Calculated properties

| crystal | symmetry | functional | remark | alloy formation enthalpy from the P6/mmm parent compounds BaGa2 and BaGe2 [meV per atom] |
|---|---|---|---|---|
| hexagonal Ba1 Ga1 Ge1 | No. 187 | MACE-MPA-0 (machine-learned potential) | doubtful: the cell and its end members may not have kept one structure | -65.85 |